compound	space group	theory	remark	result
TiTe2(0001) deposited on cubic La2O3(110)	-	r2SCAN+rVV10	this method failed a lab check: work of separation	work of separation per unit area 0.388 J/m²
Cd0.8125Zn0.1875Se/Cd0.5Mg0.5S0.4375Se0.5625 heterojunction on a (001) Zn0.25Cd0.75Se substrate	-	HSE06 + SOC	-	CBO (second layer relative to the first layer) 0.522 eV; VBO (first layer relative to the second layer) 0.540 eV; theoretical energy gap of the first layer 1.49 eV; theoretical energy gap of the second layer 2.55 eV
MgCl2/In2Se3-oct van der Waals heterostructure	-	HSE06 with r2SCAN's spin-orbit shift	-	theoretical energy gap of the bottom layer 1.50 eV; theoretical energy gap of the top layer 7.44 eV
Pt2Ir	Cmcm	DFT-r2SCAN	-	net spin moment 0.00 Bohr magnetons per atom